CH<sub>2</sub>C(O)CHC(CH<sub>2</sub>)O(a) → CH<sub>2</sub>C(CH)O(a) + CH<sub>2</sub>CO(a) on the ruthenium (10-15) surface was studied in RPBE//rev-vdW-DF2, where its E<sub>a</sub> from the adsorbed reactant equals 1.16 eV.
Within optB88-vdW//rev-vdW-DF2, the reaction Al(Me-amd)(CH3)2* → Al(Me-amd)(CH3)* + CH3* on Ni(111) (Me-amd: N,N'-dimethylacetamidinate) (remark: the same calculation in rev-vdW-DF2 missed its lab check) is found to have an E<sub>a</sub> from the adsorbed reactant of 0.17 eV and an E<sub>TS</sub> relative to the gas-phase reactant of -1.73 eV.
the reaction SiF2I2* → SiFI2* + F* on Ni/Si-terminated NiSi(111) was studied in optB88-vdW//rev-vdW-DF2 (remark: the same calculation in rev-vdW-DF2 missed its lab check; only an estimate, as no saddle converged), where its E<sub>a</sub> from the adsorbed reactant equals 1.01 eV and its E<sub>TS</sub> relative to the gas-phase reactant equals 0.34 eV.
the reaction ScCl3* → ScCl2* + Cl* on Al/Sc-terminated Al3Sc(111) precovered with 16.4 Al per nm² (1.16 nm² cell) was studied in rev-vdW-DF2 (remark: this method missed its lab check on clean surfaces' barriers; the surface itself rearranges; the barrier may be too high, as the path starts above the reactants' lowest state; the layer rearranges into a lower form than its reference), where its E<sub>a</sub> from the adsorbed reactant equals 1.08 eV.